compound, space group, functional, remark, magnetic moment [μB/atom]
rhombohedral Ba3V4Ag3 intermetallic, "R3m, No. 160", r2SCAN, -, 0.4
YFeSc2O6, Pnma, r²SCAN+U, the magnetic order is undecided, 0.0
monoclinic TeO2F2, "P21/c, No. 14", r²SCANh, -, 0.0
tetragonal niobium vanadium oxide Nb2VO7, "P4/mmm, No. 123", r²SCAN+U+rVV10, -, 0.0